Calculated properties

Task: estimate the strained cells' stresses (r2SCAN) result for spinel N4Sn3.
Answer: input longitudinal modulus for the AMSET calculation 331 GPa